Simulation summary

triclinic ordered Ga0.7Al0.3 (space group P-1, #2), neutral O in an interstitial position (O_i), 30-atom supercell, Ga-rich conditions; r²SCAN; formation energy: -3.13 eV
tetragonal Pd6ZnBi (space group P4/mmm, #123), neutral vacant Zn site (VZn), vs. pure elements, 32 atoms/cell; vdW-DF3-opt2 (remark: doubtful: it includes the strain energy of another functional's geometry); formation energy: 2.83 eV
Ta3MoS7Se (space group R3m), neutral Mo-on-Ta antisite (site 2 of 3), 36-atom cell, from the pure elements; DFT-LDA (remark: doubtful: it includes the strain energy of another functional's geometry); formation energy: 0.57 eV
monoclinic K2Li2PbO4 (space group C2/m, #12), neutral F in an interstitial position (F_i), vs. pure elements, 27 atoms/cell; SCAN+rVV10 (remark: doubtful: it includes the strain energy of another functional's geometry); formation energy: -0.95 eV
tetragonal MgHf2Pd9 (space group P4/mmm, #123), neutral vacant Pd site (VPd) (site 2 of 4), vs. pure elements, 24 atoms/cell; r2SCAN+SOC (remark: doubtful: it includes the strain energy of another functional's geometry); formation energy: 2.07 eV
tetragonal Ag2AuVS4 (space group I-42m, #121), neutral vanadium antisite on the Au site, vs. pure elements, 32 atoms/cell; PET-OMat-S (machine-learned potential); formation energy: -1.07 eV
ZrPtSe2Te2 (space group P3m1), neutral Zr vacancy (next to 6 Se), 36-atom cell, from the pure elements; rVV10; formation energy: 5.43 eV
trigonal HfNbCN (space group P3m1, #156), neutral vacant Hf site (VHf) (next to 6 N), vs. pure elements, 32 atoms/cell; r²SCAN; formation energy: 3.62 eV
monoclinic MgPbSn4Se6 (space group P2/m, #10), neutral vacant Se site (VSe) (site 3 of 4), vs. pure elements, 24 atoms/cell; vdW-DF2 (remark: doubtful: it includes the strain energy of another functional's geometry); formation energy: 1.51 eV
Ga4AsSb3 (space group Cm), neutral As vacancy (site 1 of 2), 32-atom cell, from the pure elements; r²SCAN; formation energy: 3.26 eV
triclinic Mg9LaRh3 (space group P-1, #2), neutral vacant Mg site (VMg) (next to 1 La, 6 Mg and 3 Rh), vs. pure elements, 26 atoms/cell; GGA-PBEsol; formation energy: 0.87 eV
Zr2AlC (space group R-3m), neutral Al vacancy, 28-atom cell, from the pure elements; r²SCAN; formation energy: 2.00 eV
monoclinic InGaAl2S6 (space group C2/c, #15), neutral vacant S site (VS) (next to 1 Al, 1 Ga and 1 In), vs. pure elements, 40 atoms/cell; GGA-PBEsol; formation energy: 1.92 eV
monoclinic Li3TaO4 (lithium orthotantalate) (space group P2/c, #13), neutral vacant Li site (VLi) (site 4 of 6), vs. pure elements, 48 atoms/cell; SCAN (remark: doubtful: it includes the strain energy of another functional's geometry); formation energy: 5.17 eV
BaRh2B2 (space group I4/mmm), neutral Ba vacancy, 25-atom cell, from the pure elements; r²SCAN; formation energy: 2.77 eV
Ge2Bi2STe4 (space group R3m), neutral S-on-Te antisite (next to 3 Bi), 36-atom cell, from the pure elements; mBEEF (remark: doubtful: it includes the strain energy of another functional's geometry); formation energy: -0.13 eV